Relaxed structures from a DFT study of CH3O adsorbed on Ir(111) precovered with 1.9 (EtCp) per nm²

They can include metastable forms and reference structures, such as a clean host or a free molecule. Learned potentials proposed many of the starting structures, and made any amorphous part.

A slab (C22H30Ir150O), relaxed in rev-vdW-DF2 with the first 100 atoms held:
203
Lattice="13.643 0 0 -6.8215 11.8152 0 0 0 30" pbc="T T F"
Ir 1.364 0.788 6
Ir 4.093 0.788 6
Ir 6.821 0.788 6
Ir 9.55 0.788 6
Ir 12.279 0.788 6
Ir 0 3.151 6
Ir 2.729 3.151 6
Ir 5.457 3.151 6
Ir 8.186 3.151 6
Ir 10.914 3.151 6
Ir -1.364 5.514 6
Ir 1.364 5.514 6
Ir 4.093 5.514 6
Ir 6.822 5.514 6
Ir 9.55 5.514 6
Ir -2.729 7.877 6
Ir 0 7.877 6
Ir 2.729 7.877 6
Ir 5.457 7.877 6
Ir 8.186 7.877 6
Ir -4.093 10.24 6
Ir -1.364 10.24 6
Ir 1.364 10.24 6
Ir 4.093 10.24 6
Ir 6.822 10.24 6
Ir 0 0 8.228
Ir 2.729 0 8.228
Ir 5.457 0 8.228
Ir 8.186 0 8.228
Ir 10.914 0 8.228
Ir -1.364 2.363 8.228
Ir 1.364 2.363 8.228
Ir 4.093 2.363 8.228
Ir 6.822 2.363 8.228
Ir 9.55 2.363 8.228
Ir -2.729 4.726 8.228
Ir 0 4.726 8.228
Ir 2.729 4.726 8.228
Ir 5.457 4.726 8.228
Ir 8.186 4.726 8.228
Ir -4.093 7.089 8.228
Ir -1.364 7.089 8.228
Ir 1.364 7.089 8.228
Ir 4.093 7.089 8.228
Ir 6.821 7.089 8.228
Ir -5.457 9.452 8.228
Ir -2.729 9.452 8.228
Ir 0 9.452 8.228
Ir 2.729 9.452 8.228
Ir 5.457 9.452 8.228
Ir 0 1.575 10.456
Ir 2.729 1.575 10.456
Ir 5.457 1.575 10.456
Ir 8.186 1.575 10.456
Ir 10.914 1.575 10.456
Ir -1.364 3.938 10.456
Ir 1.364 3.938 10.456
Ir 4.093 3.938 10.456
Ir 6.822 3.938 10.456
Ir 9.55 3.938 10.456
Ir -2.729 6.301 10.456
Ir 0 6.301 10.456
Ir 2.729 6.301 10.456
Ir 5.457 6.301 10.456
Ir 8.186 6.301 10.456
Ir -4.093 8.665 10.456
Ir -1.364 8.665 10.456
Ir 1.364 8.665 10.456
Ir 4.093 8.665 10.456
Ir 6.821 8.665 10.456
Ir -5.457 11.027 10.456
Ir -2.729 11.027 10.456
Ir 0 11.027 10.456
Ir 2.729 11.027 10.456
Ir 5.457 11.027 10.456
Ir 1.364 0.788 12.684
Ir 4.093 0.788 12.684
Ir 6.821 0.788 12.684
Ir 9.55 0.788 12.684
Ir 12.279 0.788 12.684
Ir 0 3.151 12.684
Ir 2.729 3.151 12.684
Ir 5.457 3.151 12.684
Ir 8.186 3.151 12.684
Ir 10.914 3.151 12.684
Ir -1.364 5.514 12.684
Ir 1.364 5.514 12.684
Ir 4.093 5.514 12.684
Ir 6.822 5.514 12.684
Ir 9.55 5.514 12.684
Ir -2.729 7.877 12.684
Ir 0 7.877 12.684
Ir 2.729 7.877 12.684
Ir 5.457 7.877 12.684
Ir 8.186 7.877 12.684
Ir -4.093 10.24 12.684
Ir -1.364 10.24 12.684
Ir 1.364 10.24 12.684
Ir 4.093 10.24 12.684
Ir 6.822 10.24 12.684
Ir 5.441 0.002 14.936
Ir 8.181 0.011 14.904
Ir 1.362 2.361 14.89
Ir 4.11 2.354 14.899
Ir 6.822 2.366 14.909
Ir 9.539 2.361 14.901
Ir 12.274 2.363 14.885
Ir -2.729 4.737 14.899
Ir 2.73 4.729 14.888
Ir 5.47 4.723 14.906
Ir 8.17 4.722 14.91
Ir -0.001 4.754 14.909
Ir -4.086 7.09 14.895
Ir -1.365 7.095 14.913
Ir 1.349 7.089 14.897
Ir 4.087 7.106 14.913
Ir 6.818 7.096 14.898
Ir -0.011 9.449 14.906
Ir 2.736 9.444 14.91
Ir 8.178 9.445 14.904
Ir -2.717 9.469 14.943
Ir 5.452 9.452 14.913
Ir -4.08 11.809 14.914
Ir 4.102 11.808 14.895
Ir 6.804 11.807 14.908
Ir 4.057 3.954 17.04
Ir 5.449 6.29 17.047
Ir 1.373 8.669 17.042
Ir -5.455 11.043 17.047
Ir 0.023 11.015 17.048
Ir 2.705 11.042 17.042
Ir 0.003 1.593 17.074
Ir 2.701 1.594 17.061
Ir 10.927 1.59 17.058
Ir -1.366 3.904 17.05
Ir 1.376 3.929 17.07
Ir 9.575 3.948 17.054
Ir -2.742 6.278 17.146
Ir 2.724 6.276 17.065
Ir 8.19 6.316 17.065
Ir -4.131 8.664 17.051
Ir 5.452 1.586 17.23
Ir 8.227 1.569 17.174
Ir 6.847 8.649 17.176
Ir -1.36 8.666 17.228
Ir -2.755 11.042 17.191
Ir 6.831 3.973 17.264
Ir 0.013 6.263 17.323
Ir 4.073 8.634 17.27
Ir 5.464 11.053 17.268
C 6.331 1.308 19.231
C 7.717 1.891 19.23
C -2.241 6.592 19.19
C -2.077 8.074 19.235
C 6.33 8.944 19.235
O -2.684 11.038 19.208
C 5.349 2.356 19.281
C 7.481 3.378 19.264
C 6.071 3.655 19.294
C 0.084 7.127 19.341
C -0.68 8.404 19.293
C 4.94 8.364 19.267
C 3.956 9.414 19.301
C 6.089 10.433 19.257
C 4.68 10.713 19.296
C -0.851 6.029 19.352
H 1.316 4.129 19.539
H 7.897 6.526 19.516
H 6.13 0.303 19.608
H 10.577 1.978 19.567
H -1.22 3.928 19.607
H -2.854 8.755 19.586
H 2.85 0.815 19.665
H 4.357 2.253 19.719
H 8.229 4.058 19.675
H 5.625 4.551 19.727
H 4.755 7.365 19.667
H -0.295 9.332 19.719
H 2.962 9.315 19.74
H -4.701 11.014 19.731
H 6.832 11.105 19.689
H 4.252 11.611 19.735
H -3.021 6.157 19.831
H 1.079 7.076 19.786
C -3.757 11.567 19.929
H 8.78 0.237 20.085
C -0.688 4.747 20.136
H 8.295 8.946 20.091
C 8.632 1.309 20.306
C 7.32 8.473 20.301
C 9.977 2.002 20.497
C 0.732 4.314 20.462
C 7.513 6.971 20.456
H 6.575 6.454 20.709
H 9.859 3.062 20.771
H 0.726 3.377 21.039
H 1.27 5.076 21.049
H -3.521 11.501 21.009
H -1.251 4.897 21.081
H 8.075 1.352 21.265
H 10.557 1.518 21.297
H 8.239 6.757 21.257
H 6.977 8.889 21.272

A slab (C22H30Ir150O), relaxed in rev-vdW-DF2 with the first 100 atoms held:
203
Lattice="13.643 0 0 -6.8215 11.8152 0 0 0 30" pbc="T T F"
Ir 1.364 0.788 6
Ir 4.093 0.788 6
Ir 6.821 0.788 6
Ir 9.55 0.788 6
Ir 12.279 0.788 6
Ir 0 3.151 6
Ir 2.729 3.151 6
Ir 5.457 3.151 6
Ir 8.186 3.151 6
Ir 10.914 3.151 6
Ir -1.364 5.514 6
Ir 1.364 5.514 6
Ir 4.093 5.514 6
Ir 6.822 5.514 6
Ir 9.55 5.514 6
Ir -2.729 7.877 6
Ir 0 7.877 6
Ir 2.729 7.877 6
Ir 5.457 7.877 6
Ir 8.186 7.877 6
Ir -4.093 10.24 6
Ir -1.364 10.24 6
Ir 1.364 10.24 6
Ir 4.093 10.24 6
Ir 6.822 10.24 6
Ir 0 0 8.228
Ir 2.729 0 8.228
Ir 5.457 0 8.228
Ir 8.186 0 8.228
Ir 10.914 0 8.228
Ir -1.364 2.363 8.228
Ir 1.364 2.363 8.228
Ir 4.093 2.363 8.228
Ir 6.822 2.363 8.228
Ir 9.55 2.363 8.228
Ir -2.729 4.726 8.228
Ir 0 4.726 8.228
Ir 2.729 4.726 8.228
Ir 5.457 4.726 8.228
Ir 8.186 4.726 8.228
Ir -4.093 7.089 8.228
Ir -1.364 7.089 8.228
Ir 1.364 7.089 8.228
Ir 4.093 7.089 8.228
Ir 6.821 7.089 8.228
Ir -5.457 9.452 8.228
Ir -2.729 9.452 8.228
Ir 0 9.452 8.228
Ir 2.729 9.452 8.228
Ir 5.457 9.452 8.228
Ir 0 1.575 10.456
Ir 2.729 1.575 10.456
Ir 5.457 1.575 10.456
Ir 8.186 1.575 10.456
Ir 10.914 1.575 10.456
Ir -1.364 3.938 10.456
Ir 1.364 3.938 10.456
Ir 4.093 3.938 10.456
Ir 6.822 3.938 10.456
Ir 9.55 3.938 10.456
Ir -2.729 6.301 10.456
Ir 0 6.301 10.456
Ir 2.729 6.301 10.456
Ir 5.457 6.301 10.456
Ir 8.186 6.301 10.456
Ir -4.093 8.665 10.456
Ir -1.364 8.665 10.456
Ir 1.364 8.665 10.456
Ir 4.093 8.665 10.456
Ir 6.821 8.665 10.456
Ir -5.457 11.027 10.456
Ir -2.729 11.027 10.456
Ir 0 11.027 10.456
Ir 2.729 11.027 10.456
Ir 5.457 11.027 10.456
Ir 1.364 0.788 12.684
Ir 4.093 0.788 12.684
Ir 6.821 0.788 12.684
Ir 9.55 0.788 12.684
Ir 12.279 0.788 12.684
Ir 0 3.151 12.684
Ir 2.729 3.151 12.684
Ir 5.457 3.151 12.684
Ir 8.186 3.151 12.684
Ir 10.914 3.151 12.684
Ir -1.364 5.514 12.684
Ir 1.364 5.514 12.684
Ir 4.093 5.514 12.684
Ir 6.822 5.514 12.684
Ir 9.55 5.514 12.684
Ir -2.729 7.877 12.684
Ir 0 7.877 12.684
Ir 2.729 7.877 12.684
Ir 5.457 7.877 12.684
Ir 8.186 7.877 12.684
Ir -4.093 10.24 12.684
Ir -1.364 10.24 12.684
Ir 1.364 10.24 12.684
Ir 4.093 10.24 12.684
Ir 6.822 10.24 12.684
Ir 5.441 0 14.938
Ir 8.181 0.009 14.9
Ir 1.364 2.363 14.889
Ir 4.114 2.355 14.901
Ir 6.824 2.365 14.909
Ir 9.539 2.364 14.899
Ir 12.275 2.363 14.883
Ir -2.729 4.739 14.898
Ir 2.732 4.731 14.889
Ir 5.472 4.721 14.908
Ir 8.17 4.722 14.913
Ir 0 4.754 14.91
Ir -4.088 7.092 14.896
Ir -1.365 7.095 14.912
Ir 1.349 7.088 14.899
Ir 4.096 7.098 14.901
Ir 6.825 7.109 14.918
Ir -0.012 9.448 14.907
Ir 2.73 9.448 14.902
Ir 8.174 9.441 14.908
Ir -2.719 9.466 14.944
Ir 5.462 9.453 14.914
Ir -4.081 11.809 14.914
Ir 4.104 11.813 14.9
Ir 6.81 11.805 14.896
Ir 4.06 3.957 17.044
Ir 1.386 8.676 17.047
Ir -5.454 11.043 17.037
Ir 0.024 11.011 17.048
Ir 2.705 11.035 17.044
Ir 0.005 1.599 17.064
Ir 2.7 1.592 17.061
Ir 10.928 1.593 17.059
Ir -1.364 3.905 17.05
Ir 1.38 3.932 17.067
Ir 9.575 3.951 17.055
Ir -2.739 6.277 17.147
Ir 2.734 6.286 17.065
Ir 5.447 6.29 17.052
Ir 8.197 6.311 17.071
Ir -4.13 8.657 17.052
Ir 5.451 1.585 17.229
Ir 8.228 1.562 17.159
Ir 4.071 8.643 17.154
Ir -1.362 8.666 17.227
Ir -2.757 11.042 17.191
Ir 5.449 11.061 17.249
Ir 6.835 3.964 17.278
Ir 0.017 6.264 17.322
Ir 6.825 8.64 17.338
C 6.353 1.263 19.222
C 7.743 1.834 19.219
C -2.24 6.591 19.191
C -2.079 8.074 19.235
C 4.555 8.995 19.193
C 4.726 10.479 19.243
O -2.697 11.042 19.211
C 5.381 2.317 19.288
C 7.521 3.321 19.267
C 6.113 3.609 19.311
C 0.084 7.131 19.339
C -0.683 8.407 19.292
C 6.882 9.523 19.343
C 6.126 10.805 19.301
C -0.848 6.031 19.352
C 5.943 8.434 19.36
H 10.635 1.713 19.506
H 1.323 4.135 19.542
H 8.062 6.482 19.546
H 6.146 0.254 19.59
H 2.912 0.894 19.605
H -1.212 3.93 19.607
H -2.858 8.754 19.584
H 3.939 11.13 19.622
H 4.394 2.224 19.736
H 8.282 3.987 19.674
H 5.523 6.377 19.702
H -0.296 9.334 19.716
H 6.526 11.726 19.728
H 5.675 4.489 19.776
H -3.016 6.154 19.835
H 1.08 7.085 19.782
H 3.776 8.563 19.837
H 7.867 9.459 19.806
H -4.697 11.14 19.802
C -3.725 11.656 19.931
H 8.726 0.144 20.09
C -0.683 4.75 20.137
C 6.103 7.185 20.188
C 8.651 1.229 20.287
C 10.041 1.837 20.435
C 0.739 4.32 20.465
C 7.526 6.734 20.484
H 10.002 2.917 20.644
H 0.734 3.385 21.044
H 1.275 5.084 21.049
H 8.104 7.52 20.995
H -3.452 11.654 21.004
H -1.246 4.9 21.081
H 7.525 5.844 21.13
H 5.582 7.389 21.146
H 8.119 1.327 21.257
H 10.592 1.356 21.258

A slab (C22H30Ir150O), relaxed in rev-vdW-DF2 with the first 100 atoms held:
203
Lattice="13.643 0 0 -6.8215 11.8152 0 0 0 30" pbc="T T F"
Ir 1.364 0.788 6
Ir 4.093 0.788 6
Ir 6.821 0.788 6
Ir 9.55 0.788 6
Ir 12.279 0.788 6
Ir 0 3.151 6
Ir 2.729 3.151 6
Ir 5.457 3.151 6
Ir 8.186 3.151 6
Ir 10.914 3.151 6
Ir -1.364 5.514 6
Ir 1.364 5.514 6
Ir 4.093 5.514 6
Ir 6.822 5.514 6
Ir 9.55 5.514 6
Ir -2.729 7.877 6
Ir 0 7.877 6
Ir 2.729 7.877 6
Ir 5.457 7.877 6
Ir 8.186 7.877 6
Ir -4.093 10.24 6
Ir -1.364 10.24 6
Ir 1.364 10.24 6
Ir 4.093 10.24 6
Ir 6.822 10.24 6
Ir 0 0 8.228
Ir 2.729 0 8.228
Ir 5.457 0 8.228
Ir 8.186 0 8.228
Ir 10.914 0 8.228
Ir -1.364 2.363 8.228
Ir 1.364 2.363 8.228
Ir 4.093 2.363 8.228
Ir 6.822 2.363 8.228
Ir 9.55 2.363 8.228
Ir -2.729 4.726 8.228
Ir 0 4.726 8.228
Ir 2.729 4.726 8.228
Ir 5.457 4.726 8.228
Ir 8.186 4.726 8.228
Ir -4.093 7.089 8.228
Ir -1.364 7.089 8.228
Ir 1.364 7.089 8.228
Ir 4.093 7.089 8.228
Ir 6.821 7.089 8.228
Ir -5.457 9.452 8.228
Ir -2.729 9.452 8.228
Ir 0 9.452 8.228
Ir 2.729 9.452 8.228
Ir 5.457 9.452 8.228
Ir 0 1.575 10.456
Ir 2.729 1.575 10.456
Ir 5.457 1.575 10.456
Ir 8.186 1.575 10.456
Ir 10.914 1.575 10.456
Ir -1.364 3.938 10.456
Ir 1.364 3.938 10.456
Ir 4.093 3.938 10.456
Ir 6.822 3.938 10.456
Ir 9.55 3.938 10.456
Ir -2.729 6.301 10.456
Ir 0 6.301 10.456
Ir 2.729 6.301 10.456
Ir 5.457 6.301 10.456
Ir 8.186 6.301 10.456
Ir -4.093 8.665 10.456
Ir -1.364 8.665 10.456
Ir 1.364 8.665 10.456
Ir 4.093 8.665 10.456
Ir 6.821 8.665 10.456
Ir -5.457 11.027 10.456
Ir -2.729 11.027 10.456
Ir 0 11.027 10.456
Ir 2.729 11.027 10.456
Ir 5.457 11.027 10.456
Ir 1.364 0.788 12.684
Ir 4.093 0.788 12.684
Ir 6.821 0.788 12.684
Ir 9.55 0.788 12.684
Ir 12.279 0.788 12.684
Ir 0 3.151 12.684
Ir 2.729 3.151 12.684
Ir 5.457 3.151 12.684
Ir 8.186 3.151 12.684
Ir 10.914 3.151 12.684
Ir -1.364 5.514 12.684
Ir 1.364 5.514 12.684
Ir 4.093 5.514 12.684
Ir 6.822 5.514 12.684
Ir 9.55 5.514 12.684
Ir -2.729 7.877 12.684
Ir 0 7.877 12.684
Ir 2.729 7.877 12.684
Ir 5.457 7.877 12.684
Ir 8.186 7.877 12.684
Ir -4.093 10.24 12.684
Ir -1.364 10.24 12.684
Ir 1.364 10.24 12.684
Ir 4.093 10.24 12.684
Ir 6.822 10.24 12.684
Ir 2.73 0.002 14.912
Ir 8.189 0.009 14.903
Ir 10.916 0.017 14.915
Ir 1.375 2.365 14.918
Ir 4.08 2.357 14.911
Ir 6.824 2.36 14.904
Ir 9.555 2.361 14.918
Ir 12.267 2.355 14.914
Ir 0.003 4.731 14.879
Ir 2.712 4.72 14.94
Ir 5.453 4.735 14.905
Ir 8.198 4.721 14.899
Ir -1.37 7.094 14.885
Ir 1.387 7.081 14.902
Ir 4.095 7.081 14.91
Ir 6.804 7.07 14.914
Ir 9.548 7.083 14.882
Ir 2.737 9.449 14.9
Ir 5.451 9.441 14.898
Ir -5.455 9.458 14.897
Ir -2.729 9.479 14.909
Ir 0.002 9.458 14.886
Ir -6.819 11.81 14.886
Ir -1.378 11.811 14.9
Ir 10.922 4.694 14.954
Ir -0.025 1.522 17.024
Ir 5.478 1.586 17.046
Ir 4.106 3.925 17.047
Ir 6.809 3.944 17.047
Ir -0.018 6.359 17.042
Ir -4.086 8.629 17.049
Ir -1.317 3.982 17.087
Ir 1.333 3.968 17.111
Ir -2.73 6.331 17.074
Ir 8.207 6.312 17.063
Ir -1.358 8.668 17.068
Ir 1.342 8.689 17.051
Ir 6.844 8.675 17.052
Ir 0.003 11.01 17.067
Ir 2.721 11.004 17.054
Ir 5.468 11.016 17.064
Ir 8.165 1.548 17.152
Ir 2.724 1.589 17.245
Ir 4.1 8.687 17.156
Ir -5.471 11.003 17.151
Ir 10.922 1.547 17.329
Ir 9.543 3.961 17.26
Ir 2.705 6.305 17.27
Ir 5.495 6.313 17.299
Ir -2.718 10.998 17.33
O 0.036 3.771 18.87
C 2.015 1.012 19.242
C 8.651 1.845 19.198
C 4.106 8.075 19.2
C -4.978 11.341 19.194
C 4.174 0.048 19.342
C 3.417 1.33 19.299
C 10.966 2.416 19.34
C 8.792 3.332 19.256
C 10.184 3.683 19.308
C 3.336 5.808 19.301
C 4.822 5.795 19.316
C 2.908 7.181 19.269
C 5.296 7.157 19.32
C 10.051 1.306 19.36
C -3.589 10.771 19.355
H 0.06 5.779 19.508
H 1.226 1.677 19.605
H 7.991 3.97 19.633
H -3.964 8.672 19.613
H -1.429 8.873 19.553
H 5.418 11.217 19.551
H 3.825 2.247 19.725
H 10.563 4.609 19.742
H 2.76 4.989 19.731
H 1.956 7.535 19.671
H 6.858 8.583 19.696
H 2.91 11.019 19.677
H 7.877 1.392 19.833
H 11.971 2.386 19.761
H 5.378 4.965 19.759
H 4.101 8.96 19.847
H -5.753 10.912 19.844
H -1.653 11.81 19.788
C 0.006 4.743 19.906
H 7.358 6.9 19.867
C 6.527 7.596 20.075
C -3.434 9.492 20.144
C 10.254 0.049 20.172
H -0.934 4.641 20.476
C -2.015 9.056 20.475
C 4.875 11.489 20.479
H 0.854 4.573 20.594
H 12.243 0.504 20.953
H 9.711 0.215 21.125
H -2.024 8.118 21.05
H -3.999 9.645 21.086
H -1.477 9.816 21.063
H 4.919 10.628 21.163
C 6.263 7.672 21.585
H 5.439 8.363 21.817
H 5.993 6.683 21.986
H 7.159 8.023 22.117

A slab (C22H30Ir150O), relaxed in rev-vdW-DF2 with the first 100 atoms held:
203
Lattice="13.643 0 0 -6.8215 11.8152 0 0 0 30" pbc="T T F"
Ir 1.364 0.788 6
Ir 4.093 0.788 6
Ir 6.821 0.788 6
Ir 9.55 0.788 6
Ir 12.279 0.788 6
Ir 0 3.151 6
Ir 2.729 3.151 6
Ir 5.457 3.151 6
Ir 8.186 3.151 6
Ir 10.914 3.151 6
Ir -1.364 5.514 6
Ir 1.364 5.514 6
Ir 4.093 5.514 6
Ir 6.822 5.514 6
Ir 9.55 5.514 6
Ir -2.729 7.877 6
Ir 0 7.877 6
Ir 2.729 7.877 6
Ir 5.457 7.877 6
Ir 8.186 7.877 6
Ir -4.093 10.24 6
Ir -1.364 10.24 6
Ir 1.364 10.24 6
Ir 4.093 10.24 6
Ir 6.822 10.24 6
Ir 0 0 8.228
Ir 2.729 0 8.228
Ir 5.457 0 8.228
Ir 8.186 0 8.228
Ir 10.914 0 8.228
Ir -1.364 2.363 8.228
Ir 1.364 2.363 8.228
Ir 4.093 2.363 8.228
Ir 6.822 2.363 8.228
Ir 9.55 2.363 8.228
Ir -2.729 4.726 8.228
Ir 0 4.726 8.228
Ir 2.729 4.726 8.228
Ir 5.457 4.726 8.228
Ir 8.186 4.726 8.228
Ir -4.093 7.089 8.228
Ir -1.364 7.089 8.228
Ir 1.364 7.089 8.228
Ir 4.093 7.089 8.228
Ir 6.821 7.089 8.228
Ir -5.457 9.452 8.228
Ir -2.729 9.452 8.228
Ir 0 9.452 8.228
Ir 2.729 9.452 8.228
Ir 5.457 9.452 8.228
Ir 0 1.575 10.456
Ir 2.729 1.575 10.456
Ir 5.457 1.575 10.456
Ir 8.186 1.575 10.456
Ir 10.914 1.575 10.456
Ir -1.364 3.938 10.456
Ir 1.364 3.938 10.456
Ir 4.093 3.938 10.456
Ir 6.822 3.938 10.456
Ir 9.55 3.938 10.456
Ir -2.729 6.301 10.456
Ir 0 6.301 10.456
Ir 2.729 6.301 10.456
Ir 5.457 6.301 10.456
Ir 8.186 6.301 10.456
Ir -4.093 8.665 10.456
Ir -1.364 8.665 10.456
Ir 1.364 8.665 10.456
Ir 4.093 8.665 10.456
Ir 6.821 8.665 10.456
Ir -5.457 11.027 10.456
Ir -2.729 11.027 10.456
Ir 0 11.027 10.456
Ir 2.729 11.027 10.456
Ir 5.457 11.027 10.456
Ir 1.364 0.788 12.684
Ir 4.093 0.788 12.684
Ir 6.821 0.788 12.684
Ir 9.55 0.788 12.684
Ir 12.279 0.788 12.684
Ir 0 3.151 12.684
Ir 2.729 3.151 12.684
Ir 5.457 3.151 12.684
Ir 8.186 3.151 12.684
Ir 10.914 3.151 12.684
Ir -1.364 5.514 12.684
Ir 1.364 5.514 12.684
Ir 4.093 5.514 12.684
Ir 6.822 5.514 12.684
Ir 9.55 5.514 12.684
Ir -2.729 7.877 12.684
Ir 0 7.877 12.684
Ir 2.729 7.877 12.684
Ir 5.457 7.877 12.684
Ir 8.186 7.877 12.684
Ir -4.093 10.24 12.684
Ir -1.364 10.24 12.684
Ir 1.364 10.24 12.684
Ir 4.093 10.24 12.684
Ir 6.822 10.24 12.684
Ir 0.004 -0.001 14.897
Ir 2.731 0.004 14.912
Ir 8.189 0.008 14.901
Ir 10.919 0.024 14.92
Ir 1.376 2.36 14.912
Ir 4.082 2.357 14.91
Ir 6.822 2.36 14.903
Ir 9.554 2.364 14.913
Ir 12.268 2.352 14.903
Ir 0.001 4.736 14.913
Ir 2.735 4.736 14.897
Ir 5.457 4.737 14.903
Ir 8.195 4.724 14.897
Ir 10.903 4.712 14.901
Ir -4.092 7.091 14.883
Ir -1.349 7.077 14.923
Ir 1.366 7.069 14.938
Ir 4.095 7.086 14.911
Ir 6.803 7.077 14.914
Ir 2.736 9.447 14.897
Ir 5.452 9.449 14.901
Ir -5.457 9.464 14.896
Ir -2.728 9.473 14.907
Ir 0.003 9.453 14.889
Ir -1.378 11.808 14.898
Ir 5.479 1.586 17.044
Ir -1.353 3.94 17.042
Ir 4.1 3.927 17.044
Ir 6.809 3.945 17.042
Ir -4.09 8.633 17.047
Ir 1.341 8.699 17.049
Ir 8.165 1.547 17.148
Ir -0.02 1.586 17.05
Ir 1.355 3.936 17.06
Ir -2.751 6.317 17.062
Ir 8.205 6.313 17.063
Ir -1.357 8.674 17.065
Ir 4.105 8.691 17.148
Ir 6.845 8.684 17.052
Ir 0.005 11.011 17.069
Ir 2.721 11.003 17.055
Ir 5.47 11.029 17.069
Ir -0.021 6.296 17.193
Ir 2.73 6.297 17.23
Ir -5.469 11.011 17.153
Ir 2.717 1.601 17.264
Ir 10.927 1.554 17.336
Ir 9.534 3.967 17.251
Ir 5.495 6.314 17.301
Ir -2.713 10.996 17.319
C 8.659 1.848 19.192
C 8.779 3.334 19.247
O -0.007 6.393 19.202
C 2.911 7.204 19.245
C 4.11 8.089 19.192
C -4.966 11.326 19.196
C 4.188 0.029 19.337
C 2.032 0.996 19.258
C 3.434 1.313 19.307
C 10.966 2.456 19.342
C 10.164 3.71 19.307
C 3.33 5.831 19.293
C 4.816 5.81 19.32
C 5.297 7.169 19.322
C -3.578 10.754 19.347
C 10.068 1.328 19.354
H -1.441 8.789 19.491
H 5.439 11.243 19.549
H 1.248 1.648 19.649
H 7.966 3.964 19.614
H 1.932 7.538 19.598
H -3.976 8.659 19.604
H 3.846 2.225 19.741
H 0.739 4.499 19.699
H 2.74 5.024 19.727
H 6.867 8.589 19.682
H 2.932 11.047 19.695
H 7.893 1.386 19.831
H 11.96 2.437 19.792
H 10.521 4.64 19.75
H -1.024 4.668 19.779
H 5.365 4.978 19.767
H 4.101 8.978 19.834
H -5.739 10.894 19.847
H -1.638 11.785 19.778
H 7.355 6.905 19.88
C -0.078 5.219 19.952
C 6.528 7.609 20.074
C -3.42 9.468 20.125
C 10.28 0.08 20.18
C -2.002 9.006 20.422
C 4.903 11.521 20.48
H 12.275 0.537 20.947
H -0.006 5.484 21.024
H -2.01 8.075 21.006
H -1.431 9.762 20.983
H 9.744 0.255 21.135
H -3.961 9.626 21.082
H 4.949 10.664 21.168
C 6.26 7.711 21.582
H 5.44 8.411 21.801
H 5.984 6.731 21.999
H 7.158 8.065 22.111
